DFT results

According to r²SCAN, a (100)-oriented TiWO<sub>4</sub> surface [No. 119] (d<sub>slab</sub> = 3.9 Å) has an electronic density of states near the Fermi level (within about 0.2 eV) of 0.462 states/eV per atom.

At the AM05 level, a (110)-oriented CaSrN surface [No. 10] (d<sub>slab</sub> = 6.3 Å) shows an electronic density of states near the Fermi level (within about 0.2 eV) of 0.425 states/eV per atom.

At the r2SCAN+rVV10 level, a freestanding sheet of TaTiS<sub>2</sub>Te<sub>2</sub> [No. 12] (1 monolayer) shows an electronic density of states near the Fermi level (within about 0.2 eV) of 0.559 states/eV per atom.

At the GGA-PBEsol level, the (110) surface of NbNi2In [P4/mmm] (8.9 Å film) shows an electronic density of states near the Fermi level (within about 0.2 eV) of 0.616 states/eV per atom.

According to r²SCAN, a (001)-oriented Ta<sub>2</sub>HfSi<sub>6</sub> surface [No. 21] (d<sub>slab</sub> = 6.6 Å) has an electronic density of states near the Fermi level (within about 0.2 eV) of 0.749 states/eV per atom.

At the GGA-PBE level, a sheet of ZrSnSe4 [P2/m] (1 layer) shows an electronic density of states near the Fermi level (within about 0.2 eV) of 0.222 states/eV per atom.

According to GGA-PBEsol, a (110) thin film of CoHf (slab thickness of about 9 Å) has an electronic density of states near the Fermi level (within about 0.2 eV) of 0.688 states/eV per atom.

At the r2SCAN+D4 level, As [Cmce] shows an electronic density of states near the Fermi level (within about 0.2 eV) of 0.013 states/eV per atom.